Simulation summary

LAK on r2SCAN geometries predicts that an O atom (bonded to 1 In, 1 Ga and 1 Zn; 3.56 Å from the defect) at an O vacancy (charge +2; the missing O was bonded to 1 In, 1 Ga and 1 Zn; nearest metals Zn at 2.0 Å, In at 2.3 Å, Ga at 2.5 Å, Zn at 3.1 Å and In at 3.3 Å) in amorphous InGaZnO4 (cooled at 270 K/ps) (remark: such values missed their lab check; a learned potential made the glass) has an oxygen-17 quadrupolar coupling C_Q of 4.22 MHz.
transition-state theory on r2SCAN+rVV10 predicts that (cyclopentadienyl)trimethoxohafnium adsorbed on amorphous HfO<sub>2</sub> with 6.7 OH/nm² (supercell area 1.19 nm², p<sub>gas</sub> = 10 Pa) (remark: not checked against measurements; one patch of a glass that a learned potential made) has a log10 of the equilibrium fractional coverage by the intact molecule at 250 °C, ignoring reactions of 0.0.
r2SCAN+rVV10 gives the La<sub>Zn</sub> defect in ZnTe a nearest-neighbour La–Te distance, charge state +1 of 3.00 Å and a displacement of La from the lattice site in charge state +1 of 1.56 Å.
r2SCAN + Landauer transport predicts that the asymmetric 27.8° grain boundary (2 -8 7)/(-10 4 1) (Σ13) in CsCl-type RuAl (remark: this method missed its lab check on pure metals' clean boundaries; a lower structure may exist; a form of nearly equal energy has another resistance) has an area-specific resistance of 1.45 fΩ m², a ⟨R⟩ for electrons impinging from the (2 -8 7) grain of 66.8 %, a ⟨R⟩ for electrons impinging from the (-10 4 1) grain of 65.5 % and a Landauer G/A of 0.4549 ×10¹⁵ S/m².
transition-state theory on ωB97M(2)//PBE0-D3(BJ) predicts that the gas-phase reaction AlH2(tBu) → AlH3 + Me2C=CH2 (remark: not checked against measurements) has a log10 of the HPL rate constant k∞ in s⁻¹ at 200 °C of -1.4, a log10 of the HPL rate constant k∞ in s⁻¹ at 300 °C of 1.0 and a log10 of the HPL rate constant k∞ in s⁻¹ at 400 °C of 2.8.
optB88-vdW//rev-vdW-DF2 predicts that the reaction CHCHCHCHC* → CCHCHCHC* + H* on Al-terminated γ-TiAl(110) (remark: not checked against measurements) has a reaction energy at infinite separation of the adsorbed species of -0.51 eV.
r2SCAN+rVV10 gives the etch step (*Si)3SiH + HF(g) + HF(g) → (*Si)3SiF + HF(g) + H2(g) (HF replacing H, with a second HF as the proton's relay) on Si(111) with one H bonded to every outermost Si atom (1.15 nm² surface cell) (remark: not checked against measurements) a joint adsorption energy of both molecules prior to reaction, with negative values for bound states of -0.51 eV, a reaction energy from the separated reactants to the separated products of -1.02 eV, an energy of the adsorbed products relative to the separated reactants, before desorption of -1.35 eV and a total desorption energy of both gaseous products of 0.32 eV.
r2SCAN+rVV10 predicts that tricarbonyl(trimethylenemethane)ruthenium adsorbed on a full inhibitor layer of ethanol (bound by EtOH + OH* → C2H5O* + H2O; 4.1 per nm²) on amorphous TiO<sub>2</sub> with 4.1 OH/nm² (1.46 nm² supercell) (remark: one patch of a glass that a learned potential made) has a shortest distance from the molecule's H to the surface's Ti of 2.96 Å, a precursor Ru height relative to the top of the undisturbed layer (highest heavy atom) of 1.2 Å and a q<sub>Bader</sub> of the adsorbed molecule of -0.01 e.